Computed values

formula, system, method, remark, change in specific resistance relative to the clean grain boundary [fΩ m²], ASR (area-specific resistance) [fΩ m²], mean electron reflectivity [%], G/A (Landauer) [×10¹⁵ S/m²]
Ru_Ni defect at the Σ9 (221)[1-10] symmetric tilt GB in CsCl-type NiAl, solute concentration per unit boundary area: 1.35 nm⁻², PBEsol + Landauer transport, the same calculation in r2SCAN missed its lab check on pure metals' clean boundaries; a lower structure may exist; the solute hardly binds there; the solute's site lies off the boundary plane; may not be converged, -0.010, 1.05, 52.7, 0.5034